Computed values

Compound  Case  Theory  Remark  Core-level Ru 3d5/2 binding energy (from the Fermi level, calibrated to one measured line) [eV]  Core-level Ru 3d5/2 binding-energy shift (relative to the substrate's own line) [eV]
bare Ru(0001) surface  surface Ru atom (bonded to 9 Ru, and to O of the adsorbate; 0.1 Å above the adsorbate-free surface's top heavy atom; one of 3 alike) beside intact adsorbed RuO4, adsorbed at a surface density of 0.99 × 10¹⁴ per cm²  RPBE ΔSCF on r²SCAN+rVV10 geometries  its lab check passed, but had no case like this; partly dissociated, with a bond stretched by over 18%; at best metastable, as a reacted form is lower  279.94  -0.06